{"compound": "bixbyite Y₂O₃", "system": "Y-site Si adjacent to a H interstitial defect, charge +2, C1 symmetry, local vibrational mode: the 4th highest of 7, mainly a stretch of O-Si", "method": "r2SCAN meta-GGA", "remark": "its lab check passed, but had no case like this", "vibrational frequency in the harmonic approximation [cm^-1]": 796, "harmonic frequency with the defect's ²⁸Si replaced by ³⁰Si [cm^-1]": 785, "harmonic wavenumber after ¹⁶O → ¹⁸O isotopic substitution of one oxygen atom 1.68 Å from the defect's silicon [cm^-1]": 784}
{"compound": "α-cristobalite SiO₂(101) surface with 4.9 single silanol groups per nm²", "system": "band of the O-H stretch of hydrogen-bonded OH bonded to Si (2 modes per cell) at the reacting site after the step Hf-O-H* + SiH(NMe2)3 → Hf-O-SiH(NMe2)2* + HNMe2 (earlier: HfCl4 binds at O-H and loses Cl as HCl, then H2O replaces the grafted group's Cl with OH, releasing HCl (three times)), lateral cell size 1.6 nm²", "method": "rev-vdW-DF2", "remark": "such values missed their lab check in r2SCAN+rVV10; the product may have lower forms", "harmonic vibrational frequency (intensity-weighted average) [cm^-1]": 3059}